{"compound": "TiN(111)–orthorhombic Hf0.5Zr0.5O2–TiN(111) sandwich structure with its oxygen content raised by 5.6 atoms/nm²", "system": "added Al atom (bonded to 4 O at 1.78 to 1.82 Å; 3.1 Å into the orthorhombic Hf0.5Zr0.5O2 from the electrode's outer plane that the polarization points away from) at Al on Zr's site (3.1 Å into the orthorhombic Hf0.5Zr0.5O2 from the electrode's outer plane that the polarization points away from) in a stack", "method": "LAK ΔSCF on r2SCAN geometries", "remark": "atoms' shifts narrowly missed their lab check; one small model of the interface; the oxide has a head-to-head domain wall; the oxide's binding energies are probably too high", "core-level Al 2p binding energy (from the Fermi level, calibrated to one measured line) [eV]": 75.37}
{"compound": "metal-insulator-metal stack (amorphous SiO2, Ru(0001) electrodes, O excess of 1.1 atoms/nm²)", "system": "added Al atom (bonded to 1 O at 1.88 Å and 8 Ru at 2.68 to 2.86 Å; in the electrode's outer plane) at Al on Ru's site (in the electrode's outer plane) in a stack", "method": "r2SCAN ΔSCF", "remark": "atoms' shifts narrowly missed their lab check; one small model of the interface; the oxide's binding energies are probably too high", "core-level Al 2p binding energy (from the Fermi level, calibrated to one measured line) [eV]": 73.08}